| formula | symmetry | functional | result |
|---|---|---|---|
| ZrNbAs2 | P-6m2 | PBEsol | volume 18.8 Å^3/atom |
| AuCo3Ca2 | #166 | PBEsol | lowest zone-center optical phonon frequency (negative if imaginary) 117.7 cm-1 |